| formula | case | functional | remark | isotropic ⁷³Ge hyperfine coupling a [MHz] | axial ⁷³Ge hyperfine coupling b (A∥ = a + 2b) [MHz] |
|---|---|---|---|---|---|
| tetragonal germanium dioxide | Hg<sub>Ge</sub> defect, charge -1, spin 1/2, about D2h symmetry, nucleus: Ge with 6 O at 1.85 to 1.90 Å, 3.45 Å from the atom with the most spin, mean of 4 alike | PBEsol on HSE06 geometries | the isotropic part lacks core polarization | -0.08 | -0.17 |